First-principles data

Crystal  Case  Theory  Remark  r(O-H) [Å]  r(O-C) [Å]  H···A contact length of the accepted hydrogen bond (D = O) [Å]  H-to-acceptor separation in the shortest hydrogen bond donated to oxygen [Å]  Vertical distance above the highest heavy atom of the adsorbate-free surface [Å]
hydroxylated monoclinic HfO2(-111), with 2.3 terminal OH, 2.3 bridging OH and 2.3 H2O per nm²  O atom (bonded to H and C; accepting an H bond from O, donating 2 H bonds to O) of intact adsorbed acetylacetone (enol), coverage 0.76 per nm²  r2SCAN+rVV10  at best metastable, as a reacted form is lower  1.00  1.32  1.90  1.77  1.5